Simulation summary

When the band of the bend of GeH bonded to three Si (2 modes per cell) at the reacting site before the step H* + H* → H2(g) (at the two atoms of one dimer (Si-H and Ge-H)) on (2×1)-reconstructed Si(001) with all other surface sites left bare (2.4 nm² cell) is calculated with r²SCAN+rVV10, the ω_harm (lowest mode of the band) is 557 cm^-1 and the harmonic wave number of the uppermost mode in the band is 565 cm^-1.
We ran r²SCAN+rVV10 on the band of the O-H stretch of weakly hydrogen-bonded OH bonded to Si (3 modes per cell) at the reacting site after the step O-H* + HfCl4 → O-HfCl3* + HCl on amorphous SiO2 with 4.1 OH per nm² (1.5 nm² cell) (remark: such values missed their lab check in r2SCAN+rVV10; one small patch, and a learned potential made the glass; the product may have lower forms) and found that its ω_harm (lowest mode of the band) is 3721 cm^-1, its harmonic wave number of the uppermost mode in the band is 3763 cm^-1, its harmonic vibrational wavenumber for light polarised along the surface normal is 3734 cm^-1 and its harmonic vibrational frequency (E ∥ surface) is 3739 cm^-1.
We ran r²SCAN+rVV10 on the band of the umbrella of CH3 bonded to Si (3 modes per cell) at the reacting site after the step SiMe3(NMe2) → SiMe3* + NMe2* on adsorbate-free (0001) surface of the α polymorph of Al2O3 (1.4 nm² cell) (remark: such values missed their lab check in r2SCAN+rVV10; the product may have lower forms) and found that its ω_harm (lowest mode of the band) is 1245 cm^-1, its harmonic wave number of the uppermost mode in the band is 1265 cm^-1, its harmonic vibrational wavenumber for light polarised along the surface normal is 1262 cm^-1 and its harmonic vibrational frequency (E ∥ surface) is 1252 cm^-1.
When the band of the O-H stretch of hydrogen-bonded OH bonded to two Hf (3 modes per cell) at the reacting site before the step O-H* + HfCl4 → O-HfCl3* + HCl on hydroxylated monoclinic HfO2(001) (bridging OH density 7.6 nm⁻²) (1.1 nm² cell) is calculated with r²SCAN+rVV10 (remark: such values missed their lab check in r2SCAN+rVV10), the ω_harm (lowest mode of the band) is 3440 cm^-1 and the harmonic wave number of the uppermost mode in the band is 3445 cm^-1.
We ran r²SCAN+rVV10 on the band of the bend of NH bonded to two Si (the higher in wavenumber of 2 such; 2 modes per cell) at the reacting site after the step N-H* + SiMe2(NMe2)2 → N-SiMe(NMe2)2* + CH4 on NH2/NH-terminated β-Si3N4(0001) (6.0 NH2 nm⁻², 6.0 NH nm⁻²) (1.5 nm² cell) (remark: such values missed their lab check in r2SCAN+rVV10; the product may have lower forms) and found that its ω_harm (lowest mode of the band) is 1197 cm^-1, its harmonic wave number of the uppermost mode in the band is 1231 cm^-1, its harmonic vibrational wavenumber for light polarised along the surface normal is 1211 cm^-1 and its harmonic vibrational frequency (E ∥ surface) is 1206 cm^-1.
We ran r²SCAN+rVV10 on the band of the antisymmetric C-H stretch of CH3 bonded to Si (the lower in wavenumber of 2 such; 2 modes per cell) at the reacting site after the step SiMe3(NMe2) → SiMe3* + NMe2* on bare AlN(10-10) (0.9 nm² cell) (remark: the product may have lower forms) and found that its ω_harm (lowest mode of the band) is 3087 cm^-1 and its harmonic wave number of the uppermost mode in the band is 3095 cm^-1.